Calculated properties

## amorphous In-Ga-Zn-O (In:Ga:Zn = 3:1:1), O atom (neighbours In at 2.04 Å (which has 5 O), In at 2.08 Å (5 O), In at 2.11 Å (5 O); 2.85 Å from the defect) at an O vacancy holding one H (charge -1; as H on metal; the missing O was bonded to 2 In and 1 Zn; nearest metals In at 1.6 Å, In at 2.1 Å, In at 2.2 Å, Zn at 2.6 Å and Zn at 3.1 Å)
LAK on r²SCAN geometries results
remark: such values missed their lab check; a learned potential made the glass; it may ionize in a larger cell; metals trap two of the electrons, and in HSE06 such forms are almost never as stable as charge +1
¹⁷O NMR quadrupolar coupling parameter C_Q: 4.50 MHz
EFG asymmetry parameter η: 0.61

## non-crystalline In₂O₃, O atom (bonded to 3 In; to 4 In without the defect; 1.98 Å from the defect) at an O vacancy (charge 0; the missing O was bonded to 4 In; nearest metals In at 1.8 Å, In at 2.2 Å, In at 2.9 Å, In at 3.0 Å and In at 3.1 Å)
r²SCAN results
remark: such values missed their lab check; a learned potential made the glass; it may ionize in a larger cell; includes a lasting rearrangement of the glass
¹⁷O NMR quadrupolar coupling parameter C_Q: -3.52 MHz
EFG asymmetry parameter η: 0.87

## amorphous ternary oxide containing indium and gallium in a mole ratio of 1 to 1, O atom (bonded to 2 In and 1 Ga; 3.28 Å from the defect) at interstitial H (charge -1; as H on metal; nearest metals In at 1.8 Å, Ga at 2.7 Å, In at 2.8 Å, Ga at 2.9 Å and Ga at 3.1 Å)
r²SCAN results
remark: such values missed their lab check; a learned potential made the glass; usually not the lowest form at this charge
¹⁷O NMR quadrupolar coupling parameter C_Q: 5.71 MHz
EFG asymmetry parameter η: 0.28

## amorphous ternary oxide containing indium and gallium in a mole ratio of 3 to 1, O atom (bonded to 2 In and 1 Ga; 3.05 Å from the defect) at an O vacancy holding two H (charge +2; as one H on metal and a hydroxyl; the missing O was bonded to 1 In and 2 Ga; nearest metals Ga at 1.7 Å, Ga at 2.2 Å, In at 2.4 Å, In at 3.2 Å and Ga at 3.4 Å)
r²SCAN results
remark: such values missed their lab check; a learned potential made the glass; includes a lasting rearrangement of the glass
¹⁷O NMR quadrupolar coupling parameter C_Q: 4.51 MHz
EFG asymmetry parameter η: 0.19

## amorphous In-Ga oxide (In:Ga = 1:5), O atom (bonded to 1 In and 2 Ga at 1.84 to 2.09 Å), defect-free, quenched sample 1
HSE06 on r²SCAN geometries results
remark: such values missed their lab check; a learned potential made the glass
¹⁷O NMR quadrupolar coupling parameter C_Q: 5.26 MHz

## amorphous ternary oxide containing gallium and zinc in a mole ratio of 1 to 2, O atom (bonded to 2 Ga and 1 Zn at 1.84 to 1.96 Å), defect-free, melt-quenched sample 1
LAK on r²SCAN geometries results
remark: such values missed their lab check; a learned potential made the glass
¹⁷O NMR quadrupolar coupling parameter C_Q: 4.36 MHz

## amorphous ternary oxide containing indium and zinc in a mole ratio of 1 to 3, O atom (bonded to 2 In and 2 Zn; 2.87 Å from the defect) at an O vacancy (charge 0; the missing O was bonded to 2 In and 2 Zn; nearest metals In at 1.4 Å, Zn at 2.1 Å, In at 2.7 Å, Zn at 3.2 Å and Zn at 3.3 Å)
HSE06 on r²SCAN geometries results
remark: such values missed their lab check; a learned potential made the glass; includes a lasting rearrangement of the glass
¹⁷O NMR quadrupolar coupling parameter C_Q: 3.53 MHz

## amorphous InGaZnO4, O atom (bonded to 2 In, 1 Ga and 1 Zn; 3.33 Å from the defect) at interstitial H (charge +1; as a hydroxyl; nearest metals Ga at 2.5 Å, Zn at 2.5 Å, Zn at 2.7 Å, Ga at 2.8 Å and Ga at 3.0 Å)
HSE06 on r²SCAN geometries results
remark: such values missed their lab check; a learned potential made the glass; includes a lasting rearrangement of the glass
¹⁷O NMR quadrupolar coupling parameter C_Q: -3.03 MHz

## amorphous In-Ga-Zn oxide (In:Ga:Zn = 1:3:6), O atom (bonded to 1 In and 2 Zn; 3.56 Å from the defect) at interstitial H (charge -1; as a hydroxyl; nearest metals Zn at 2.4 Å, Zn at 2.7 Å, In at 2.7 Å, In at 2.7 Å and In at 2.8 Å)
r²SCAN results
remark: such values missed their lab check; a learned potential made the glass; metals trap two of the electrons, and in HSE06 such forms are almost never as stable as charge +1; includes a lasting rearrangement of the glass
¹⁷O NMR quadrupolar coupling parameter C_Q: 4.97 MHz
EFG asymmetry parameter η: 0.85

## amorphous In-Ga-Zn-O (In:Ga:Zn = 2:1:1), O atom (bonded to 3 In; 3.33 Å from the defect) at an O vacancy (charge +2; the missing O was bonded to 2 In and 1 Zn; nearest metals In at 2.5 Å, In at 2.5 Å, Zn at 2.6 Å, Ga at 2.7 Å and Ga at 3.4 Å)
LAK on r²SCAN geometries results
remark: such values missed their lab check; a learned potential made the glass
¹⁷O NMR quadrupolar coupling parameter C_Q: 5.27 MHz

## amorphous In-Ga-Zn oxide (In:Ga:Zn = 2:1:2), O atom (bonded to 3 In at 2.07 to 2.16 Å), defect-free, quenched sample 2
LAK on r²SCAN geometries results
remark: such values missed their lab check; a learned potential made the glass
¹⁷O NMR quadrupolar coupling parameter C_Q: 4.38 MHz

## amorphous ternary oxide containing gallium and zinc in a mole ratio of 5 to 1, O atom (bonded to 3 Ga; 3.75 Å from the defect) at interstitial H (charge -1; as a hydroxyl; nearest metals Ga at 2.3 Å, Zn at 2.4 Å, Ga at 2.5 Å, Ga at 2.6 Å and Ga at 2.7 Å)
HSE06 on r²SCAN geometries results
remark: such values missed their lab check; a learned potential made the glass; metals trap two of the electrons, and in HSE06 such forms are almost never as stable as charge +1; includes a lasting rearrangement of the glass
¹⁷O NMR quadrupolar coupling parameter C_Q: 6.75 MHz